DFT results

At the r²SCAN level, MgPd2In3 [Fd-3m] shows a G of 21 GPa and a Young's modulus of 57 GPa.

At the r²SCAN+D4 level, monoclinic germanium phosphide shows a G of 27 GPa and a Young's modulus of 63 GPa.

According to r²SCAN, Ca2Si5N8 [Cc] has a G of 97 GPa and a Young's modulus of 246 GPa.

At the r²SCAN level, Cu2GeSeS2 [Cmc2_1] shows a G of 34 GPa and a Young's modulus of 89 GPa.

At the r²SCAN level, InZn2Sc2 [P4/mbm] shows a G of 39 GPa and a Young's modulus of 101 GPa.

According to r²SCAN, TcRu3 [P63/mmc] has a G of 206 GPa and a Young's modulus of 514 GPa.

At the r²SCAN level, Pd2Er5Te [I4/mcm] shows a G of 23 GPa and a Young's modulus of 61 GPa.

According to r²SCAN+rVV10, spinel Sc2CdSe4 has a G of 21 GPa and a Young's modulus of 57 GPa.